- tetragonal CuNa2PS4 in I-4: PBEsol (remark: doubtful) reciprocal of the direction-averaged inverse hole effective mass 1.683 m_0
- YLuTa2O8 in C2: SCAN reciprocal of the direction-averaged inverse hole effective mass 1.815 m_0
- trigonal KRb2I3 in P-3m1: HLE16 reciprocal of the direction-averaged inverse hole effective mass 2.216 m_0
- tetragonal KRb3S2 in P-4m2: WC reciprocal of the direction-averaged inverse hole effective mass 2.529 m_0
- Na2LiSb in F-43m: r2SCAN reciprocal of the direction-averaged inverse hole effective mass 0.303 m_0
- Ba4AsSe2Br in P2/m: GLLB-SC reciprocal of the direction-averaged inverse hole effective mass 0.596 m_0
- tetragonal CaCs2I2Cl2 in I4/mmm: HSE06 reciprocal of the direction-averaged inverse hole effective mass 1.198 m_0
- orthorhombic Rb4CsI2Cl3 in Immm: PBEsol (remark: doubtful) reciprocal of the direction-averaged inverse hole effective mass 1.385 m_0